Calculated properties

1. WOs3B8 (space group P63/mmc): r2SCAN resistivity at 300 K 11 μΩ cm